Computed values

Q: What does DD-RSH-CAM give for a cadmium substitutional on hafnium (Cd<sub>Hf</sub>) in monoclinic hafnium oxide [P2<sub>1</sub>/c, no. 14]?
A: The r<sub>min</sub>(Cd–O), charge state q = +2 is 2.13 Å, the displacement of Cd from the lattice site in charge state +2 is 0.28 Å, the r<sub>min</sub>(Cd–O), charge state q = +1 is 2.20 Å, the displacement of Cd from the lattice site in charge state +1 is 0.31 Å, the r<sub>min</sub>(Cd–O), charge state q = 0 is 2.16 Å and the displacement of Cd from the lattice site in charge state 0 is 0.20 Å.

Q: What does DD-RSH-CAM give for a cadmium substitutional on lanthanum (Cd<sub>La</sub>) in hexagonal lanthanum oxide [P-3m1, no. 164] (remark: this charge state isn't settled)?
A: The r<sub>min</sub>(Cd–O), charge state q = +3 is 2.10 Å and the displacement of Cd from the lattice site in charge state +3 is 0.36 Å.

Task: estimate the HSE06 result for Cd on Ga's site in β-Ga2O3 [C2/m] (on the 4i site with 6 O neighbours at a mean 2.00 Å) (remark: this charge state isn't settled).
Answer: r<sub>min</sub>(Cd–O), charge state q = +1 2.06 Å, displacement of Cd from the lattice site in charge state +1 0.02 Å, r<sub>min</sub>(Cd–O), charge state q = 0 2.12 Å, displacement of Cd from the lattice site in charge state 0 0.03 Å, r<sub>min</sub>(Cd–O), charge state q = -1 2.12 Å and displacement of Cd from the lattice site in charge state -1 0.11 Å

Task: estimate the HSE06 result for a cadmium substitutional on zirconium (Cd<sub>Zr</sub>) in monoclinic zirconia [P2<sub>1</sub>/c, no. 14] (remark: this charge state isn't settled).
Answer: r<sub>min</sub>(Cd–O), charge state q = -2 2.18 Å and displacement of Cd from the lattice site in charge state -2 0.07 Å

Task: estimate the HSE06 result for Cd on Zn's site in wurtzite ZnO [P63mc].
Answer: r<sub>min</sub>(Cd–O), charge state q = 0 2.13 Å and displacement of Cd from the lattice site in charge state 0 0.01 Å

Task: estimate the DD-RSH-CAM result for a cadmium substitutional on tantalum (Cd<sub>Ta</sub>) in B-tantalum pentoxide [C2/c, no. 15].
Answer: r<sub>min</sub>(Cd–O), charge state q = -2 2.14 Å, displacement of Cd from the lattice site in charge state -2 0.13 Å, r<sub>min</sub>(Cd–O), charge state q = -3 2.11 Å and displacement of Cd from the lattice site in charge state -3 0.08 Å